Calculated properties

1. In3AlN3As (Pm), -2.4% biaxial strain in the (100) plane: DFT (LDA) (remark: doubtful: the k-mesh, or the interpolation on it, may be too coarse) ⟨σ∥⟩ (tension positive) -5.978 GPa
2. RbScGaF7 (Imma): mBEEF theoretical bandgap energy 6.02 eV
3. SeO₂Cl₂ (Fdd2, no. 43), external pressure of 2 GPa: HSE06+D3 theoretical direct band gap 4.323 eV
4. LaN (Fm-3m), on the lattice of ThN: MS2 density of states within about 0.2 eV of the Fermi energy 0.177 states/eV per atom, ⟨vF⟩ 3.826 10⁵ m/s
5. NaIBr₂ (R3̄m, no. 166): DFT-PBEsol cell volume per atom 37.1 Å³/atom
6. Ca₂AgPd₃Al₄ (P4̄m2, no. 115), with the lattice vectors of Sr₂AgPd₃Al₄: DFT-r2SCAN mean distance to the closest neighbouring atom 2.704 Å, average Ca-site bond length (18 nearest neighbors) 3.444 Å
7. Pd4AgAu2 (C2), C2 order: DFT-r2SCAN ρ 13.75 g/cm^3, mean distance to the closest neighbouring atom 2.808 Å, unit cell dimension a 4.896 Å, lattice parameter b 19.87 Å, unit cell dimension c 4.895 Å, angle β between the conventional lattice vectors a and c 109.8 °
8. Al₂TeO₆ (P3̄1m, no. 162), -1.5% biaxial strain parallel to (112̄0): HLE16 me* 0.38 m_e